| crystal | case | method | remark | result |
|---|---|---|---|---|
| Si2H6* → 2 SiH3* over Co–Si-terminated CoSi(100) bearing 3.4 CO per nm² | 1.17 nm² cell | harmonic transition-state theory on rev-vdW-DF2 | this method missed its lab check on clean surfaces' barriers; it may split as it lands | 200 °C forward rate constant, log10(k/s⁻¹) 6.3; 300 °C forward rate constant, log10(k/s⁻¹) 7.3; 400 °C forward rate constant, log10(k/s⁻¹) 8.0 |
| the reaction Si3H8* → SiH3SiH2* + SiH3* on Si-terminated tetragonal WSi2(112) precovered with 12.9 O per nm² | 1.24 nm² cell | harmonic transition-state theory on rev-vdW-DF2 | this method missed its lab check on clean surfaces' barriers; the surface itself rearranges; it may split as it lands; the layer rearranges into a higher form than its reference, and a lower one may exist; may include a further rebuilding of the surface; a lower path may have been missed; no saddle, and the path may rise further | 200 °C forward rate constant, log10(k/s⁻¹) -19.2; 300 °C forward rate constant, log10(k/s⁻¹) -13.7; 400 °C forward rate constant, log10(k/s⁻¹) -9.7 |
| CH3CH* → CH2CH* + H* on the Si/Ti-terminated C54-TiSi2(131) surface (lattice parameters a < b < c) | - | harmonic transition-state theory on r²SCAN+rVV10//rev-vdW-DF2 | the same calculation in rev-vdW-DF2 missed its lab check on barriers | 200 °C forward rate constant, log10(k/s⁻¹) 6.4; 300 °C forward rate constant, log10(k/s⁻¹) 7.5; 400 °C forward rate constant, log10(k/s⁻¹) 8.3; log10 of the reverse reaction rate per site in s⁻¹ at unit coverages and 300 °C 8.9 |
| reaction AlH(CH3)2* → AlH(CH3)* + CH3* on Al-terminated RuAl(100) precovered with 1.9 tmm per nm² | 1.07 nm² cell, tmm: trimethylenemethane | harmonic transition-state theory on r²SCAN+rVV10//rev-vdW-DF2 | the same calculation in rev-vdW-DF2 missed its lab check on clean surfaces' barriers | 200 °C forward rate constant, log10(k/s⁻¹) 0.0; 300 °C forward rate constant, log10(k/s⁻¹) 2.2; 400 °C forward rate constant, log10(k/s⁻¹) 3.8; log10 of the reverse reaction rate per site in s⁻¹ at unit coverages and 300 °C 5.9; log10 of the reactive sticking probability at 300 °C, assuming no blocking by the layer 0.0 |
| reaction Rh(CH2CHCHCH2)(Cp)* → Rh(CH2CHCHCH2)* + (Cp)* on Rh(111) precovered with 7.6 CO per nm² | 1.57 nm² cell | harmonic transition-state theory on r²SCAN+rVV10//rev-vdW-DF2 | the same calculation in rev-vdW-DF2 missed its lab check on clean surfaces' barriers; an adsorbate's ring lies on the surface, and has nearly left its metal; the slab's lower magnetic state isn't used; may be too fast, as any rise to the separated fragments isn't counted | 200 °C forward rate constant, log10(k/s⁻¹) 11.9; 300 °C forward rate constant, log10(k/s⁻¹) 12.1; 400 °C forward rate constant, log10(k/s⁻¹) 12.2 |
| reaction H2* → 2 H* on Ru(10-15) precovered with 1.2 cymene per nm² | 1.69 nm² cell, cymene: p-cymene | harmonic transition-state theory on optB88-vdW//rev-vdW-DF2 | the same calculation in rev-vdW-DF2 missed its lab check on clean surfaces' barriers; an adsorbed state may be short-lived; it may split as it lands | 200 °C forward rate constant, log10(k/s⁻¹) 13.0; 300 °C forward rate constant, log10(k/s⁻¹) 13.1; 400 °C forward rate constant, log10(k/s⁻¹) 13.1 |
| elementary step N(CH3)3* → CH3N(CH2)CH3* + H* on the Al/Cu-terminated θ-CuAl2(101) surface | - | harmonic transition-state theory on optB88-vdW//rev-vdW-DF2 | the same calculation in rev-vdW-DF2 missed its lab check on barriers | 200 °C forward rate constant, log10(k/s⁻¹) -3.4; 300 °C forward rate constant, log10(k/s⁻¹) -0.6; 400 °C forward rate constant, log10(k/s⁻¹) 1.4; log10 of the reverse reaction rate per site in s⁻¹ at unit coverages and 300 °C 2.2; log10 of the fraction of gas-phase collisions with the surface that lead to reaction at 300 °C -8.2 |
| H loss from Hf(CH3)2* to give Hf(CH2)(CH3)* and H* on the Si-terminated (210) facet of HfSi (axis convention b < c < a) | - | harmonic transition-state theory on RPBE//rev-vdW-DF2 | - | 200 °C forward rate constant, log10(k/s⁻¹) 2.4; 300 °C forward rate constant, log10(k/s⁻¹) 4.2; 400 °C forward rate constant, log10(k/s⁻¹) 5.5; log10 of the reverse reaction rate per site in s⁻¹ at unit coverages and 300 °C 9.6 |
| reaction Ti(CH3NCH2)(N(CH3)2)* → Ti(N(CH3)2)* + CH3NCH2* on Al-terminated Al3Ti(110) precovered with 8.6 C per nm² | 1.4 nm² cell | harmonic transition-state theory on optB88-vdW//rev-vdW-DF2 | the same calculation in rev-vdW-DF2 missed its lab check on clean surfaces' barriers; the surface itself rearranges; the layer rearranges into a higher form than its reference, and a lower one may exist; the layer has a lower arrangement that the search missed; the barrier may be too high, as the path starts above the reactants' lowest state; may include a further rebuilding of the surface | 200 °C forward rate constant, log10(k/s⁻¹) -3.1; 300 °C forward rate constant, log10(k/s⁻¹) -0.2; 400 °C forward rate constant, log10(k/s⁻¹) 1.9 |
| step AlCl3* → AlCl2* + Cl* on Cp-precovered Al3Sc(111) (Al/Sc termination, 3.0 Cp nm⁻²) | 2.03 nm² cell | harmonic transition-state theory on rev-vdW-DF2 | this method missed its lab check on clean surfaces' barriers; the surface itself rearranges; the saddle has no imaginary mode on a rigid slab; may include a further rebuilding of the surface; may be too fast, as any rise to the separated fragments isn't counted | 200 °C forward rate constant, log10(k/s⁻¹) 9.0; 300 °C forward rate constant, log10(k/s⁻¹) 9.6; 400 °C forward rate constant, log10(k/s⁻¹) 10.0 |
| reaction Ni(CH2CHCH2)2* → Ni(CH2CHCH2)* + CH2CHCH2* on Ni-terminated δ-Ni2Si(100) (axes b < a < c) precovered with 5.7 Cl per nm² | 1.05 nm² cell | harmonic transition-state theory on rev-vdW-DF2 | this method missed its lab check on clean surfaces' barriers; the saddle has no imaginary mode on a rigid slab; close to its periodic image, so may depend on the cell's size; may be too fast, as any rise to the separated fragments isn't counted | 200 °C forward rate constant, log10(k/s⁻¹) 7.5; 300 °C forward rate constant, log10(k/s⁻¹) 8.4; 400 °C forward rate constant, log10(k/s⁻¹) 9.1; log10 of the reactive sticking probability at 300 °C, assuming no blocking by the layer 0.0 |
| the reaction CCHCHCC* → CCHCHC* + C* on Ir(100) | - | harmonic transition-state theory on rev-vdW-DF2 | this method missed its lab check on barriers | 200 °C forward rate constant, log10(k/s⁻¹) -0.4; 300 °C forward rate constant, log10(k/s⁻¹) 2.0; 400 °C forward rate constant, log10(k/s⁻¹) 3.8; log10 of the reverse reaction rate per site in s⁻¹ at unit coverages and 300 °C -2.7 |